rhombohedral ZnIn2S4, two-dimensional structure, 2 monolayers; DFT (LDA); cleavage energy E_cl 0.71 J m⁻²
2H-WTe2, two-dimensional structure, 3 monolayers; rev-vdW-DF2; cleavage energy E_cl 0.38 J m⁻²